First-principles data

Fr2CuAgO4 [#38] / HSE06 hybrid DFT / formation energy per atom: -0.7 eV atom⁻¹
Mg2YFe2 [#139] / MS0 / formation energy per atom: 0.1 eV atom⁻¹
MgCuP [#186] / rSCAN (remark: doubtful: it includes the strain energy of another functional's geometry) / formation energy per atom: -0.5 eV atom⁻¹
Tl2SnPbSe3 [#8] / PET-MAD-S 1.6 (machine-learned potential) / formation energy per atom: -0.5 eV atom⁻¹
ZrTa2Si2 [#127] / r²SCAN+SOC / formation energy per atom: -0.7 eV atom⁻¹
SrAg5 [#216] / MS2 (remark: doubtful: it includes the strain energy of another functional's geometry) / formation energy per atom: -0.1 eV atom⁻¹
Sc4Zn3AgSn4 [#44] / HSE06 hybrid DFT / formation energy per atom: -0.5 eV atom⁻¹
SrPbCl4 [P4/mmm] / DFT-LDA / formation energy per atom: -2.0 eV atom⁻¹
LuZr3 [#187] / r2SCAN meta-GGA / formation energy per atom: 0.0 eV atom⁻¹
WTaPd4 [#123] / DFT-LDA (remark: doubtful: it includes the strain energy of another functional's geometry) / formation energy per atom: -0.2 eV atom⁻¹
Ag6N2O6SeS [#146] / SevenNet-l3i5+D3(BJ) (machine-learned potential) / formation energy per atom: -0.2 eV atom⁻¹
RbNa2CuO2 [I4/mmm] / DFT (PBEsol) / formation energy per atom: -1.1 eV atom⁻¹
Ti4C2GeAl [#187] / HSE06 hybrid DFT (remark: doubtful: it includes the strain energy of another functional's geometry) / formation energy per atom: -0.9 eV atom⁻¹
In2Ga2As2PSb [#35] / r2SCAN meta-GGA / formation energy per atom: -0.3 eV atom⁻¹
NaMgAs [#216] / PET-OMAD-S+D3(BJ) (machine-learned potential) / formation energy per atom: -0.5 eV atom⁻¹
CuAgZnSiSTe3 [#1] / LAK (remark: doubtful: it includes the strain energy of another functional's geometry) / formation energy per atom: -0.3 eV atom⁻¹
SrMgCu2Zn2 [#164] / HSE06 hybrid DFT / formation energy per atom: -0.2 eV atom⁻¹
Hf2ZrPtS8 [#12] / r2SCAN meta-GGA / formation energy per atom: -1.4 eV atom⁻¹
Zr2PdCu [#123] / HSE06 hybrid DFT / formation energy per atom: -0.4 eV atom⁻¹
Si2CGe [#160] / mBEEF (remark: doubtful: it includes the strain energy of another functional's geometry) / formation energy per atom: 0.3 eV atom⁻¹
Na2CdSnBr6 [#146] / AM05 / formation energy per atom: -1.2 eV atom⁻¹
BeGeP2 [#122] / DFT (PBEsol) / formation energy per atom: -0.3 eV atom⁻¹
CuAlSeS [Pm] / r2SCAN meta-GGA / formation energy per atom: -0.7 eV atom⁻¹
Lu3Zr2N4 [#164] / OFR2 / formation energy per atom: -1.8 eV atom⁻¹